1. monoclinic HfO2 (P21/c), Ti on Hf's site next to Zr on Hf's site, charge +1, spin 1/2, about C1 symmetry, nucleus: O with 3 Hf at 2.03 to 2.19 Å, 2.76 Å from the atom with the most spin: hybrid DFT (HSE06) smallest-magnitude principal value of the ¹⁷O hyperfine tensor -0.10 MHz, ¹⁷O principal hyperfine coupling constant (middle by magnitude) -0.52 MHz, ¹⁷O principal hyperfine coupling constant (largest in magnitude) -21.5 MHz, core spin-polarisation contribution to A_iso(¹⁷O) 5.88 MHz